Computed values

1. TaNbN2 [P-6m2], +4.5% uniaxial strain along [11-20], other dimensions held: DFT-PBEsol calculated band gap 0.0 eV
2. ordered WS0.75Se1.25 [Cm], -1.5% (100) biaxial strain: PBE+D3(BJ) calculated band gap 0.9 eV